| Crystal | Symmetry | System | Theory | Result |
|---|---|---|---|---|
| AgMnTiSe4 | C2/m, no. 12 | constrained to the AgMnTiS4 lattice | HSE | DOS near EF (about ±0.4 eV) 0.252 states/eV per atom; maximum atom-resolved spin moment 3.639 Bohr magnetons |
| TiBi4 | Ibam, no. 72 | - | HSE06+D3(BJ) | ΔHf -0.10 eV per atom |
| BaIrO2 | Cmcm, no. 63 | - | HSE | volume per atom 17.2 Å^3/atom |
| Cs3K2AuBi2 | R-3m, no. 166 | - | r²SCAN | effective mass of electrons 0.18 m_0 |